DFT results

## Cu(100) on top of MgSe(100)
r²SCAN+rVV10 results
minimum distance across the interface d_min: 2.48 Å
interfacial dipole: 1.10 eV